DFT results

second configuration of the Cu Σ5(310) GB by LDA (CP2K, unrelaxed, basis: double-ζ polarised, mesh ang: 28, transmission mesh ang: 130) -> RA 0.2042 fΩ m²
In dopant occupying Si site 2 in plane 2 of an amorphous Hf0.50Si0.50 contact to Si (1 Hf and 4 Si nearest neighbors, sample 3) by a tunnelling model on r2SCAN (VASP, relaxed) -> log₁₀ of contact resistivity ρc in Ω-cm² -8.97
Ge hopping along Si²⁺-O-Si²⁺ at a rough Si(001)/SiO2 interface (across 13: Si-O-Si 141°) by PET-MAD (a learned potential) -> final-state energy relative to the initial state of the hop -0.0487 eV, activation barrier Ea for the diffusion jump 0.201 eV
Na hopping along O-Pb(for Si⁴⁺)-O in amorphous SiO2, model D (around 17: Si-O-Si 116° and 177°) by r2SCAN (CP2K, relaxed) -> E_form vs. the atom in crystalline Si -5.44 eV, final-state energy relative to the initial state of the hop 0.231 eV
Pb migration along the Si⁰–Si³⁺–O path at the Si(110)/SiO2 interface (model A, entry 1, Si–Si = 2.33 Å, Si–O–Si = 125°) by PET-MAD (a learned potential) -> E_form vs. the atom in crystalline Si 2.81 eV, final-state energy relative to the initial state of the hop 0.884 eV
sample 1 of the contact of amorphous Ti0.50(Si,Ge)0.50 on Si0.5Ge0.5 with Ge replaced by Ga at plane 4, site 4 (2 Ge and 2 Si neighbours) by DFT (r2SCAN) -> extra volume due to the impurity atom -0.975 Å³, residual energy (dopant removed) 0.00051 eV, magnitude of the residual volume change after removing the dopant 0.059 Å³
O/Ir(111) at -3.5% strain by PET-MAD (a learned potential) -> oxygen adsorption energy (θ = 1/4 ML) -2.64 eV, differential adsorption energy of oxygen on going from 1/4 to 1/2 monolayer -2.18 eV, differential O adsorption energy from 1/2 to 1 ML -0.621 eV, ω⊥ of adsorbed O at θ = 1/4 ML 546 cm⁻¹
sample 14 of the contact of amorphous Ti0.50Si0.50 on silicon with Si replaced by C at plane 3, site 4 (4 Si neighbours) by a tunnelling model on r2SCAN (VASP, relaxed) -> log₁₀ of contact resistivity ρc in Ω-cm² -9.19